tetragonal AlInP2(112) [zincblende (110)] deposited on orthorhombic PbBr2(100)
functional: r2SCAN+rVV10 with HSE06 band edges
valence band offset ΔEv (positive if lower in PbBr2): 1.49 eV

cubic ZrRu(110) on cubic TiW(110) [bcc (110)]
functional: r2SCAN+rVV10
work of separation W_sep: 5.21 J/m2
shortest nearest-neighbour distance across the interface: 2.68 angstrom
Φ(ZrRu) − Φ(TiW): -0.26 eV

orthorhombic Si2CN4(100) on cubic Ir(111)
functional: r2SCAN+rVV10
remark: this method missed its lab check
out-of-plane high-frequency dielectric constant of the film: 2.89

crystalline AgTi on amorphous HfSiO4 with 7 O/nm² between them
functional: r2SCAN
remark: a learned potential made the glass; this method failed its lab check
EWF: 4.284 eV

Fm-3m NbN(100) on P-1 In4Sn3O12(01-1)
functional: r2SCAN+rVV10 with HSE06 band edges
remark: this method failed a lab check: a barrier's change between two metals on one substrate
electron barrier height: -0.44 eV
hole barrier height: 3.22 eV

interface between NbPd and SiO2
functional: r2SCAN with HSE06 band edges
remark: a learned potential made the glass; doubtful
hole barrier height: 4.895 eV

interface between crystalline MoZrN2 and ZrO2, with 2 O/nm² at the interface
functional: r2SCAN
remark: a learned potential made the glass
workfunction of the detached gate metal: 4.887 eV
rigid work of separation: 4.370 J/m2

F-43m GaSb(110) on I-42d CuInTe2(110)
functional: r2SCAN+rVV10 with HSE06 band edges
remark: this method missed its lab check
conduction band offset ΔEc (positive if lower in CuInTe2): 0.14 eV

Ir(111) on Nb2O5(111) (B-type pentoxide structure)
functional: r2SCAN+rVV10
interfacial distance: 1.93 angstrom

interface between crystalline TiAlN2 and HfSiO4, with 4.5 O/nm² at the interface
functional: r2SCAN
remark: a learned potential made the glass
workfunction of the detached gate metal: 5.398 eV

hexagonal CuAlO2(10-10) deposited on tetragonal AlInAs2(001) [zincblende (100)]
functional: r2SCAN+rVV10 with HSE06 band edges
valence band offset ΔEv (positive if lower in AlInAs2): -1.56 eV
conduction band offset ΔEc (positive if lower in AlInAs2): 0.55 eV

cubic K2O(110) on tetragonal PdS(101)
functional: r2SCAN+rVV10
work of separation W_sep: 1.33 J/m2
shortest nearest-neighbour distance across the interface: 2.00 angstrom
interfacial dipole energy: -2.89 eV